Computed values

* cubic CuZrF<sub>6</sub>: SevenNet-0 (machine-learned potential) (remark: doubtful: it includes the strain energy of another functional's geometry) total-energy difference E − E_P-3 -87.99 meV/atom